Computed values

Q: What does PET-MAD-S 1.6 (machine-learned potential) give for ZnO (P63mc) (+1% biaxial strain in the (11-20) plane)?
A: The lowest optical phonon at the zone centre (negative if imaginary) is 29.89 cm⁻¹.

Q: What does r2SCAN+D3(BJ) give for BiSc₂KO₆ (R3) (at 8 GPa)?
A: The volume is 12.6 Å³ per atom.

Task: estimate the r²SCAN result for CuSr₂O₃ (Immm).
Answer: density of states within about 0.2 eV of the Fermi level 0.115 states/eV per atom

Q: What does GGA-PBEsol give for SnY₂MgO₆ (R3̄)?
A: The formation energy is -2.89 eV per atom.